First-principles data

ordered Sn₀.₂₅Si₀.₇₅C (P3m1, trigonal), (0001) in-plane biaxial strain of +3%, no out-of-plane cell relaxation by GW (G0W0 from PBE) → calculated Eg (direct) 3.385 eV
GaBP₂ (P-4m2, tetragonal) by HSE06@PBE → calculated Eg (direct) 1.462 eV
ZnMgNBr (R3m, rhombohedral) by DFT (r2SCAN) → calculated Eg (direct) 1.743 eV
BiCd₂Ba₂AsF₂ (P4mm, tetragonal), (001) in-plane biaxial strain of +1%, no out-of-plane cell relaxation by DFT (PBE) → calculated Eg (direct) 0.428 eV
SbBiSe₂Te, atomically thin sheet by hybrid DFT (HSE06) → calculated Eg (direct) 1.613 eV
beta-CuCl, uniaxial strain ∥ [1-100]: +2%, transverse dimensions constant by GFN1-xTB (tight binding) → calculated Eg (direct) 1.774 eV [observed: unstrained CuCl (zincblende, F-43m): band gap 3.4 eV]
Al₂Ga₃InN₆ (Cm, monoclinic), +1% [010] uniaxial strain by HSE06@PBE → calculated Eg (direct) 3.065 eV
TaBiCs₄F₁₂ (P-3m1, trigonal), -3% [1-100] uniaxial strain by HSE06@PBE → calculated Eg (direct) 4.595 eV
ZrCs₂Br₃I₃ (R3m, rhombohedral) by HSE06@PBE → calculated Eg (direct) 3.276 eV
Hf₂SnSrO₆ (P4/mmm, tetragonal), under 2 GPa by HSE06@PBE → calculated Eg (direct) 4.173 eV
Ga₂AlYN₄ (I-4, tetragonal), -1.6% [001] uniaxial strain by HSE06@PBE → calculated Eg (direct) 3.700 eV
GeSi₂N₄ (Pm, monoclinic), (100) in-plane biaxial strain of -2.4%, no out-of-plane cell relaxation by HSE06@PBE → calculated Eg (direct) 5.378 eV